DFT results

At the GGA-PBEsol level, Hg5SSeTe3 (space group No. 160) (+2% [0001] uniaxial strain) shows a strain energy Es of 2.227 meV atom⁻¹ and a uniaxial stress (tension positive) of 1.150 GPa.
At the HISS level, intermetallic Ti2CuPdAl2 (space group No. 12) shows a magnetization M of 0.57 μB per atom.
At the PBEsol on HSE06 bands+SOC level, TeS2 (space group No. 5) (remark: doubtful: it relaxed to a cell whose proportions differ from the given one's by over 8%) shows an orientation-averaged electron mobility at 300 K of 19.78 cm² V⁻¹ s⁻¹ and an orientation-averaged mobility of holes at 300 K of 51.72 cm² V⁻¹ s⁻¹.
According to r2SCAN+rVV10, the tin iodide SnI2 (space group No. 166) has a volume per atom of 41.1 A^3/atom.
At the GGA-PBEsol level, beta-MoSi2 (space group No. 180) (shear strain of +3.6% between the [1-100] and [0001] directions) shows a lowest optical phonon frequency at Γ (imaginary shown as negative) of 192.8 cm^-1.
According to r2SCAN meta-GGA, Zr2InC (space group Cm) has a volume per atom of 18.4 A^3/atom.
According to r2SCAN+SOC, the hafnium zirconium tin carbide HfZrSnC (space group No. 164) has a calculated band-gap energy of 0.00 eV.
According to r2SCAN meta-GGA, Rb4H2O2BrCl (space group Pm) (remark: without LO-TO splitting) has a highest phonon wavenumber at q = 0 (without LO–TO splitting) of 3770 cm^-1.
According to rev-vdW-DF2, the yttrium scandium gold germanide YScAu2Ge2 (space group No. 156) (ε_biax = -0.8% in the (0001) plane) has a strain energy Es of 1.993 meV atom⁻¹ and a ⟨σ∥⟩ (tension positive) of -1.958 GPa.
At the HISS level, the tungsten molybdenum silicide WMoSi4 (space group No. 123) shows a density of electronic states g(E) within roughly 0.4 eV on either side of the Fermi level of 0.053 states/eV per atom.
At the rigid-ion Morse (force field) level, the barium strontium scandium oxide BaSr2Sc4O9 (space group No. 166) (remark: doubtful: the cell and its end members may not have kept one structure) shows a ΔE_mix vs. R-3m Ba3Sc4O9 and R-3m Sr3Sc4O9 of -14.65 meV atom⁻¹.
According to BEEF-vdW, InAl3As3Sb (space group No. 156) has a C33 of 120.4 GPa, a C44 of 25.22 GPa, a Poisson's ratio (Voigt–Reuss–Hill average) of 0.261, a theoretical Vickers hardness (Hv, empirical model) of 4.720 GPa, a speed of sound (longitudinal, polycrystalline) of 4.805 km s⁻¹ and an aggregate shear-wave velocity VS of 2.734 km s⁻¹.
At the HSE06 hybrid DFT level, the vanadium lead oxide VPbO2 (space group No. 166) (-1% [11-20] uniaxial strain) shows a volume per atom of 14.5 A^3/atom.
At the rev-vdW-DF2 level, intermetallic HfZrRh6 (space group No. 123) (remark: doubtful: it includes the strain energy of another functional's geometry) shows a formation energy per atom of -0.70 eV/atom.
At the SevenNet-l3i5 (machine-learned potential) level, In3B2As5 (space group No. 160) (remark: without LO-TO splitting) shows a highest phonon wavenumber at q = 0 (without LO–TO splitting) of 638 cm^-1.
At the GGA-PBEsol level, Sr4Au4In3Ag (space group P1) shows a volume per atom of 25.5 A^3/atom.
According to SCAN, intermetallic TiZn2Ga (space group No. 123) has a calculated band-gap energy of 0.00 eV.
At the PET-OMat-S (machine-learned potential) level, intermetallic ScHfNi (space group No. 129) shows a C44 of 26.60 GPa, a Poisson's ratio (Voigt–Reuss–Hill average) of 0.336, a speed of sound (longitudinal, polycrystalline) of 4.205 km s⁻¹, an aggregate shear-wave velocity VS of 2.088 km s⁻¹ and a Debye temperature (elastic) of 257.4 K.
According to r2SCAN meta-GGA, the silver aluminum sulfide AgAlS2 (space group No. 156) (ε_biax = +3% in the (0001) plane) has a strain energy Es of 15.63 meV atom⁻¹ and a ⟨σ∥⟩ (tension positive) of 4.326 GPa.
At the AM05 level, Cs2MgC2O6 (space group No. 166) shows an electron effective mass m* of 0.63 m0.
At the PET-OMat-S (machine-learned potential) level, the magnesium mercury zinc sulfide Mg2HgZnS4 (space group No. 156) shows a bulk modulus B of 56 GPa.
According to MS-PBEl, B20 PtAl has a volume per atom of 14.5 A^3/atom.
At the r2SCAN+D3(BJ) level, the lithium yttrium lutetium phosphide Li6YLuP4 (space group No. 12) (remark: doubtful) shows an electron effective mass m* of 0.32 m0.
At the HSE06 hybrid DFT level, TiCr2 (space group Fd-3m) (+2.25% shear strain between [001] and [110]) shows a lowest optical phonon frequency at Γ (imaginary shown as negative) of 241.3 cm^-1.
According to r2SCAN meta-GGA, the lanthanum yttrium copper sulfide LaYCu2S4 (space group No. 164) (remark: without LO-TO splitting) has a highest phonon wavenumber at q = 0 (without LO–TO splitting) of 434 cm^-1.
According to AM05, intermetallic HfTiFe10 (space group No. 12) (remark: doubtful) has a density of electronic states g(E) within roughly 0.4 eV on either side of the Fermi level of 0.812 states/eV per atom, an electron spin polarization in an energy window around EF of -17.37 % and a largest local magnetic moment (spin contribution) of 2.302 μB.
At the PET-OMat-S (machine-learned potential) level, Cd3PCl3 (space group No. 6) shows a bulk modulus B of 18 GPa.
According to PBEsol+D3(BJ)-ATM, the hafnium tin selenide Hf3SnSe8 (space group No. 3) has a volume per atom of 23.9 A^3/atom.
At the PET-OMat-S (machine-learned potential) level, intermetallic CdTi2Mo (space group No. 123) shows a volume per atom of 17.6 A^3/atom.
At the TM level, AcCuOTe (space group No. 129) shows a volume per atom of 21.0 A^3/atom.
According to r2SCAN meta-GGA, the rubidium lithium scandium arsenide RbLi2ScAs2 (space group No. 164) (remark: doubtful) has an electron effective mass m* of 1.01 m0.
At the rVV10 level, W3TeSe8 (space group No. 166) shows a formation energy per atom of 0.02 eV/atom.